Simulation summary

According to DD-PBE0 on HSE06 geometries, a pair made of substitutional Au and a Li interstitial in silicon (charge 0, spin 1, about C3v symmetry, nucleus: Au with 4 Si at 2.36 to 2.45 Å and 1 Li at 2.48 Å, part of the defect and with the most spin) (remark: transition-metal guests' couplings missed their lab check; the ground state is unsure; the orbital term is left out, and may be large) has an isotropic part of the ¹⁹⁷Au hyperfine tensor of -23.5 MHz and a b(¹⁹⁷Au) (A_∥ = A_iso + 2b) of -7.66 MHz.